HSEsol run on SnSe (tin selenide) (#221) finished: mass density = 7.02 g/cm3, formation energy with respect to competing phases = 297 meV per atom [lab value: SnSe (Pnma): density = 6.179 g/cm³]